{"formula": "Bi2FePd3O8", "sg": "P-1", "xc": "r²SCAN+U", "C24 [GPa]": 6.0, "C25 [GPa]": 0.6, "C26 [GPa]": 0.9, "C34 [GPa]": 36.6, "C35 [GPa]": -8.7, "C36 [GPa]": -4.4}
{"formula": "Ti4Ta2Nb2W", "sg": "P-1", "xc": "r²SCAN", "C24 [GPa]": 0.9, "C25 [GPa]": -4.5, "C26 [GPa]": -0.4, "C34 [GPa]": 3.7, "C35 [GPa]": 2.2, "C36 [GPa]": -0.9}
{"formula": "monoclinic CuSn2Sb3", "sg": "No. 9", "xc": "r²SCAN+rVV10", "C46 [GPa]": -6.4}
{"formula": "PrAlH6", "sg": "R-3m", "xc": "r²SCAN", "C11 [GPa]": 145, "C12 [GPa]": 28.8, "C13 [GPa]": 18.3, "C33 [GPa]": 248, "C44 [GPa]": 33.7, "C14 [GPa]": -1.4}
{"formula": "tetragonal CaCoP", "sg": "No. 129", "xc": "r²SCAN+rVV10", "C11 [GPa]": 154, "C12 [GPa]": 10.2, "C13 [GPa]": 23.3, "C33 [GPa]": 30.7, "C44 [GPa]": 30.7, "C66 [GPa]": 60.7}
{"formula": "orthorhombic W3CrB4", "sg": "No. 38", "xc": "r²SCAN", "C44 [GPa]": 232, "C55 [GPa]": 214, "C66 [GPa]": 264}
{"formula": "johachidolite (CaAlB3O7)", "xc": "r²SCAN", "C44 [GPa]": 128, "C55 [GPa]": 104, "C66 [GPa]": 99.6}
{"formula": "tetragonal LaAu4Al8Si", "sg": "No. 99", "xc": "r²SCAN", "C11 [GPa]": 179, "C12 [GPa]": 69.7, "C13 [GPa]": 84.2, "C33 [GPa]": 171, "C44 [GPa]": 64.7, "C66 [GPa]": 40.3}
{"formula": "orthorhombic LaRh3Si2", "sg": "No. 74", "xc": "r²SCAN", "C11 [GPa]": 349, "C12 [GPa]": 103, "C13 [GPa]": 118, "C22 [GPa]": 304, "C23 [GPa]": 94.3, "C33 [GPa]": 305}
{"formula": "orthorhombic Pr3ReO7", "sg": "No. 63", "xc": "r²SCAN", "C11 [GPa]": 286, "C12 [GPa]": 105, "C13 [GPa]": 122, "C22 [GPa]": 189, "C23 [GPa]": 56.2, "C33 [GPa]": 268}
{"formula": "CaMnRuAs2", "sg": "I-4m2", "xc": "r²SCAN", "C11 [GPa]": 146, "C12 [GPa]": 58.5, "C13 [GPa]": 56.9, "C33 [GPa]": 71.2, "C44 [GPa]": 20.5, "C66 [GPa]": 50.1}
{"formula": "monoclinic NbMoAs4", "sg": "No. 8", "xc": "r²SCAN", "C11 [GPa]": 311, "C12 [GPa]": 66.2, "C13 [GPa]": 80.0, "C22 [GPa]": 199, "C23 [GPa]": 112, "C33 [GPa]": 247}
{"formula": "Cu2HgSnTe2S2", "sg": "Fmm2", "xc": "r²SCAN+rVV10", "C11 [GPa]": 102, "C12 [GPa]": 30.5, "C13 [GPa]": 49.3, "C22 [GPa]": 90.8, "C23 [GPa]": 52.3, "C33 [GPa]": 79.1}
{"formula": "NbTe2", "sg": "R3m", "xc": "r²SCAN+rVV10", "C11 [GPa]": 104, "C12 [GPa]": 32.2, "C13 [GPa]": 11.9, "C33 [GPa]": 36.8, "C44 [GPa]": 14.9, "C14 [GPa]": 3.6}
{"formula": "tetragonal ordered Mg0.5Hg0.5SiP2", "sg": "No. 82", "xc": "r²SCAN", "C11 [GPa]": 125, "C12 [GPa]": 59.6, "C13 [GPa]": 65.9, "C33 [GPa]": 108, "C44 [GPa]": 56.0, "C66 [GPa]": 52.9}
{"formula": "monoclinic C16H17NO2S", "sg": "No. 4", "xc": "r²SCAN+rVV10", "C11 [GPa]": 14.0, "C12 [GPa]": 8.0, "C13 [GPa]": 8.7, "C22 [GPa]": 14.0, "C23 [GPa]": 10.4, "C33 [GPa]": 21.1}